Computed values

When SrBiAgSe3 (strontium bismuth silver selenide) (Cmcm) is calculated with r2SCAN+D3(BJ), the average volume per atom is 25.9 Å³ per atom.